Computed values

compound, symmetry, case, functional, remark, result
a parallel bilayer of WSe2 in AbA BcB stacking, -, "at +1% biaxial strain, sites lettered from the bottom, anions in capitals", HSE06 on r²SCAN+rVV10 geometries, not checked against measurements, E_VB(K) − E_(VB−1)(K) 54 meV; atom-averaged electrostatic potential of the upper layer minus that of the lower layer -46.6 mV
OH on NiAl(110) with mixed Al/Ni termination, -, 0.94 nm² cell, optB88-vdW//rev-vdW-DF2, not checked against measurements, "average formation energy per adsorbed species at 1.1 per square nanometre, relative to H₂O and H₂ in the gas phase -0.81 eV"
(110) face of silicon in which every outermost atom carries one hydrogen atom, -, "reaction Si-H* + SiH3Cl → Si-Cl* + SiH4, 1.25 nm² cell, gas at 10 Pa", transition-state theory on ωB97M-V//r²SCAN+rVV10, not checked against measurements, E_A (Arrhenius) for volatile product desorption at 250 °C 0.04 eV; log10 of the desorption rate constant of the gaseous product in s⁻¹ at 250 °C 12.3
gas-phase dissociative ionization e⁻ + CuH(acac) → CuH⁺ + acac + 2 e⁻, -, acac: acetylacetonato, B2GP-PLYP-D3(BJ)//ωB97X-D3(BJ), not checked against measurements, thermochemical threshold at 0 K 12.12 eV
zinc, P6₃/mmc, "cleavage along the (101̄0) plane, cut between atomic planes 1.51 Å apart", r²SCAN, -, unrelaxed E_sep (opening δ = 1.05 Å) 1.294 J m⁻²; unrelaxed E_sep (opening δ = 1.4 Å) 1.554 J m⁻²; unrelaxed E_sep (opening δ = 1.9 Å) 1.766 J m⁻²; unrelaxed E_sep (opening δ = 2.6 Å) 1.919 J m⁻²; unrelaxed E_sep (opening δ = 3.6 Å) 2.008 J m⁻²; energy per unit area to pull the two halves far apart without relaxation 2.033 J m⁻²
formation of BHN(C(CH₃)(NCH(CH₃)₂))(CH(CH₃)₂)* and H* from BH₂N(C(CH₃)(NCH(CH₃)₂))(CH(CH₃)₂)* on the (111) surface of copper, -, -, RPBE//rev-vdW-DF2, -, "E_a,app (from the gas-phase reactant) 1.51 eV"
gas-phase ion-pair formation e⁻ + Rh(CNMe) → Rh⁺ + CNMe⁻ (as loosely held pieces) + e⁻, -, CNMe: methyl isocyanide, r²SCAN-D4//ωB97X-D3(BJ), not checked against measurements; an atom's spin-orbit lowering may be too small, thermochemical threshold at 0 K 10.13 eV
gaseous WO2(NH2)2, -, name: diamidodioxotungsten, B2GP-PLYP-D3(BJ)//ωB97X-D3(BJ), not checked against measurements; spin-contaminated, IE_v 9.92 eV